Simulation summary

Task: estimate the AM05 result for β-quartz SiO2 (remark: doubtful: it includes the strain energy of another functional's geometry).
Answer: ΔE (vs. P43212 phase) -0.36 meV atom⁻¹

Q: What does DFT-LDA give for R8 Ge (space group R-3) (remark: doubtful: it includes the strain energy of another functional's geometry)?
A: The ΔE (vs. P43212 phase) is 7.24 meV atom⁻¹.